Computed values

Task: estimate the TPSS result for ScAlPb4Nb2O12 (Amm2) (remark: doubtful: it includes the strain energy of another functional's geometry).
Answer: mixing enthalpy with respect to Pmm2 ScPb2NbO6 and Pmm2 AlPb2NbO6 -11.04 meV/atom